At the rev-vdW-DF2 level, the band of the scissor of GeH2 bonded to Ge and Si (one mode per cell) at the reacting site after the step Ge2H6(g) → Ge2H5* + H* (at the two atoms of one dimer (bare Si and bare Si)) on Si(001)-(2×1) slab with the remaining surface sites passivated by hydrogen (2.4 nm² cell) (remark: the product may have lower forms) shows a ν̃_harm of 826 1/cm.
At the r2SCAN+rVV10 level, a loss peak (mostly the O-H stretch of weakly hydrogen-bonded OH bonded to Si) in the infrared difference spectrum (after less before, reacting groups only, field normal to the surface, 20 cm-1 line width) of the step Hf-O-H* + AlMe3 → Hf-O-AlMe2* + CH4 (earlier: HfCl4 binds at O-H and loses Cl as HCl, then H2O replaces the grafted group's Cl with OH, releasing HCl (three times)) on (101)-oriented alpha-cristobalite SiO2 with 4.9 Q3 Si-OH surface sites per nm² (1.6 nm² cell) (remark: such values missed their lab check in r2SCAN+rVV10; the product may have lower forms) shows a ν̃_harm of 3678 1/cm.
According to HSE06 at r2SCAN's lattice, P on N's site next to interstitial F in wurtzite GaN (P63mc) (charge +3, C1 symmetry, local vibrational mode: the 2nd highest of 5, in a phonon gap) (remark: its lab check passed, but had no case like this; the structure may be metastable in r2SCAN) has a ν_harm of 481 1/cm.
According to RPBE at r2SCAN's lattice, the In_Zn–Na_Zn pair in ZnO (charge 0, Cs symmetry, local vibrational mode: the only one, in a phonon gap) (remark: its lab check passed, but had no case like this) has a ν_harm of 281 1/cm.
According to rev-vdW-DF2, the band of the up-and-down vibration of H bonded to three Rh (one mode per cell) at the reacting site before the step Me* + H* → CH4 (earlier: CH4 dissociates at a bond to H) on uncovered (111) face of rhodium (1.0 nm² cell) (remark: such values missed their lab check in r2SCAN+rVV10) has a ν̃_harm of 1119 1/cm.
At the GGA-PBEsol level, the band of the bend of OH bonded to two Hf (the 3rd highest in wavenumber of 3 such; 3 modes per cell) at the reacting site before the step O-H* + O-HfCl3* → (O)2HfCl2* + HCl (earlier: HfCl4 binds at O-H and loses Cl as HCl; one surface proton had also moved) on hydroxylated (001) face of monoclinic-phase HfO2 with bridge-bonded OH at an areal density of 7.6 nm⁻² (1.1 nm² cell) (remark: such values missed their lab check in r2SCAN+rVV10) shows a harmonic band position averaged over modes with intensities as weights of 748 1/cm.
At the rev-vdW-DF2 level, the band of the rock of CH3 bonded to Si (the highest in wavenumber of 3 such; 3 modes per cell) at the reacting site after the step N-H* + SiMe3(NMe2) → N-SiMe3* + HNMe2 on β-Si3N4(10-10) covered with NH2 (4.5 nm⁻²) and NH (4.5 nm⁻²) (1.3 nm² cell) (remark: such values missed their lab check in r2SCAN+rVV10; the product may have lower forms) shows a harmonic band position averaged over modes with intensities as weights of 837 1/cm.
According to GGA-PBEsol, the band of the bend of OH bonded to Al and In (mixed with the bend of OH bonded to two Zn; the lower in wavenumber of 2 such; one mode per cell) at the reacting site before the step O-AlCl2* + H2O → O-AlCl(OH)* + HCl (earlier: AlCl3 monomer binds at O-H and loses Cl as HCl) on a-InGaZnO4 terminated by OH at an areal density of 6.9 nm⁻² (1.2 nm² cell) (remark: such values missed their lab check in r2SCAN+rVV10; one small patch, and a learned potential made the glass) has a ν̃_harm of 963 1/cm.
At the PBEsol at r2SCAN's lattice level, C on O's site next to Ge on Ga's site in β-Ga2O3 (C2/m) (charge 0, at a 3-fold site of O and a 4-fold site of Ga, C1 symmetry, local vibrational mode: the 2nd highest of 2) (remark: its lab check passed, but had no case like this; may lie within the host's longitudinal optical band) shows a ν_harm of 834 1/cm.
According to r²SCAN, Mg on Si's site next to Ti on Si's site in 4H-SiC (P63mc) (4H polytype, charge -2, C1 symmetry, local vibrational mode: the 3rd highest of 5, mostly of atoms other than the defect's Mg, in a phonon gap) (remark: its lab check passed, but had no case like this) has a ν_harm of 704 1/cm and an ω_harm (²⁶Mg substituted for ²⁴Mg at the defect Mg) of 702 1/cm.
At the r²SCAN level, the C_Al–v_Al pair in alpha-Al2O3 (charge +2, C1 but nearly C3 symmetry, local vibrational mode: the 2nd highest of 3) (remark: its lab check passed, but had no case like this; the ground state's spin is unsure; a nearby empty level may soften the modes too much) shows a ν_harm of 1461 1/cm and a harmonic frequency with ¹³C substituted for ¹²C at the defect C atom of 1419 1/cm.
At the GGA-PBEsol level, the band of the free S-H stretch of hydrogen-bonded SH2 bonded to Zn (one mode per cell) at the reacting site after the step S-H* + HfCl4 → S-HfCl3* + HCl on zinc-blende ZnS(110) with 1 ML of H2S (one per surface Zn), one-third dissociated into SH and H (1.2 nm² cell) (remark: the product may have lower forms) shows a ν̃_harm of 2450 1/cm.
At the rev-vdW-DF2 level, the band of the bend of GeH bonded to three Ge (2 modes per cell) beside the reacting site before the step PH3(g) → PH2* + H* (at two bonded surface atoms (bare Ge and bare Ge)) on Ge(110) covered with hydrogen except at the reacting site (1.4 nm² cell) shows a harmonic band position averaged over modes with intensities as weights of 547 1/cm.
According to r2SCAN+rVV10, a gain peak (mostly the O-H stretch of OH bonded to Hf and La) in the infrared difference spectrum (after less before, reacting groups only, field normal to the surface, 20 cm-1 line width) of the step O-HfCl3* + H2O → O-HfCl2(OH)* + HCl (earlier: HfCl4 binds at O-H and loses Cl as HCl) on hexagonal La2O3(0001) hydroxylated to 10.0 OH groups per nm² (1.2 nm² cell) (remark: such values missed their lab check in r2SCAN+rVV10; one of several forms of this termination; the product may have lower forms) has a ν̃_harm of 3818 1/cm.
According to PBEsol at r2SCAN's lattice, Hf on Zr's site next to Si on Zr's site in monoclinic ZrO2 (P21/c) (charge 0, C1 symmetry, local vibrational mode: the 3rd highest of 3) (remark: its lab check passed, but had no case like this; the structure may be metastable in r2SCAN; may lie within the host's longitudinal optical band) has a ν_harm of 804 1/cm.
At the r2SCAN+rVV10 level, the band of the Al-N stretch of NH2 bonded to Al (the higher in wavenumber of 2 such; one mode per cell) at the reacting site before the step N-H* + MoO2Cl2 → N-MoO2Cl* + HCl on AlN(10-10) passivated with one NH2 group on every outermost Al and one H atom on every outermost N (0.9 nm² cell) (remark: less sure, as it couples to atoms that were held) shows a ν̃_harm of 764 1/cm and a harmonic frequency of the deuterated isotopologue (D replacing H) of 728 1/cm.
According to GGA-PBEsol, the band of the umbrella of CH3 bonded to N (one mode per cell) at the reacting site after the step NMe2* → MeN=CH2* + H* (earlier: NMe2 is adsorbed alone) on bare Mo(110) (1.1 nm² cell) (remark: such values missed their lab check in r2SCAN+rVV10; the product may have lower forms) has a ν̃_harm of 1355 1/cm.
According to GGA-PBEsol, the band of the W-F stretch of F bonded to Ru and W (the higher in wavenumber of 2 such; one mode per cell) at the reacting site before the step WF5* → WF4* + F* (earlier: WF6 dissociates at its bond to F) on bare Ru(0001) (1.0 nm² cell) (remark: such values missed their lab check in r2SCAN+rVV10) has a ν̃_harm of 424 1/cm.